Simulation summary

Rh9Ir2Cu (space group P4/mmm) was studied in r2SCAN meta-GGA, where its E_f equals 0.01 eV per atom.
tetragonal LiBiPd2O4 (space group P4/nmm) was studied in r2SCAN meta-GGA, where its me* (DOS) equals 0.75 mₑ, its 300 K effective density of conduction-band states NC equals 1.6e+19 cm⁻³, its CB1–CB2 separation equals 0.00 eV, its effective mass of a hole (m*h) equals 0.91 mₑ, its hole DOS mass mdh equals 0.91 mₑ and its VB effective density of states at room temperature equals 2.2e+19 cm⁻³.
tetragonal LaMg2Ir2 (space group I4/mmm) was studied in r2SCAN meta-GGA (remark: metallic, and in good metals electrons carry most of the heat), where its K/G equals 4.65, its longitudinal speed of sound equals 3.65 km s⁻¹, its shear wave velocity equals 1.49 km s⁻¹, its Debye-averaged speed of sound equals 1.69 km s⁻¹, its Debye temperature (ΘD) equals 183 K and its minimum lattice contribution to the thermal conductivity equals 0.49 W/mK.
orthorhombic Y4AuS3 (space group Cmmm) was studied in r2SCAN meta-GGA, where its ε″ (interband, 3 eV) equals 5.0 and its ε″ (interband, 5 eV) equals 4.9.
tetragonal Ca2Pd4InGe3 (space group P-4m2) was studied in r2SCAN meta-GGA, where its EFG tensor eigenvalue Vzz for Ca equals 0.89 ×10²¹ V/m², its electric field gradient asymmetry η at the calcium nucleus equals 0.58, its Ca quadrupolar coupling magnitude equals 0.876 MHz, its maximum calcium nuclear quadrupole resonance (NQR) frequency equals 0.181 MHz, its EFG tensor eigenvalue Vzz for In equals -8.18 ×10²¹ V/m² and its electric field gradient asymmetry η at the indium nucleus equals 0.00.
Within r2SCAN meta-GGA, tetragonal Pd3Cu2Zn (space group P4/mmm) is found to have a dNN(Pd–Cu) of 2.57 Å and a dNN(Pd–Zn) of 2.60 Å.
TbMn4Al8 (space group I4/mmm) was studied in r2SCAN meta-GGA, where its resistivity–mean free path product along the worst axis equals 35.7 ×10⁻¹⁶ Ω m².
Within r2SCAN meta-GGA, VW3Cr2 (space group P4/mmm) is found to have an average Bader volume per V atom of 9.9 Å³, an average Bader volume per W atom of 17.3 Å³ and an average Bader volume per Cr atom of 10.8 Å³.
Within r2SCAN meta-GGA, rhombohedral Pt2Cu2Ge (space group R-3m) is found to have a Ge quadrupolar coupling magnitude of 34.7 MHz and a maximum germanium nuclear quadrupole resonance (NQR) frequency of 5.79 MHz.
tetragonal YPt2Zn2 (space group I4/mmm) was studied in r2SCAN meta-GGA (remark: metallic, and in good metals electrons carry most of the heat), where its K/G equals 4.22, its longitudinal speed of sound equals 3.87 km s⁻¹, its shear wave velocity equals 1.64 km s⁻¹, its Debye-averaged speed of sound equals 1.86 km s⁻¹, its Debye temperature (ΘD) equals 211 K and its minimum lattice contribution to the thermal conductivity equals 0.58 W/mK.
orthorhombic Cs2Th2S5 (space group Cmce) was studied in r2SCAN+rVV10, where its mean Bader charge on cesium atoms equals 0.80 e, its mean Bader charge on thorium atoms equals 2.35 e and its mean Bader charge on sulfur atoms equals -1.26 e.
hexagonal molybdenum dinitride (space group P63/mmc) was studied in r2SCAN shifted to the HSE06 gap, where its ordinary-ray index of refraction at a wavelength of 589 nm equals 4.99 and its RI at 589 nm (along c) equals 4.02.
Within r2SCAN meta-GGA, orthorhombic MgRhGa2 (space group Cmcm) is found to have an average interband contribution to Im(ε) in the 800–2500 nm range of 27.
Within r2SCAN meta-GGA, tetragonal Ti3Mn2Cu (space group P4/mmm) is found to have a slope of ln(magnetic moment) vs. ln(volume) of 3.26 and a B of 65.3 GPa.
Within r2SCAN meta-GGA, triclinic LiSrHg2F8 (space group P-1) is found to have a DOS at the Fermi level (SOC included) of 0.46 per eV per atom.
baddeleyite-type scandium oxyfluoride was studied in GW (G0W0@r2SCAN), where its calculated smallest direct gap equals 7.58 eV, its quasi-particle pole strength at the valence band top equals 0.77 and its CBM quasiparticle weight Z equals 0.79.